wurtzite GaN (P6_3mc), iron-germanium pair (Fe_Ga–Ge_Ga), charge +1, spin 5/2, about Cs symmetry, nucleus: Fe with 4 N at 1.95 to 2.01 Å, part of the defect and with the most spin | HSE (remark: transition-metal guests' couplings missed their lab check; the orbital term is left out, and may be large) | ⁵⁷Fe hyperfine principal value of smallest magnitude -15.1 MHz | ⁵⁷Fe hyperfine principal value of intermediate magnitude -15.3 MHz | largest-magnitude principal value of the ⁵⁷Fe hyperfine tensor -15.4 MHz | core spin-polarisation part of the isotropic HFCC a_iso of ⁵⁷Fe -27.4 MHz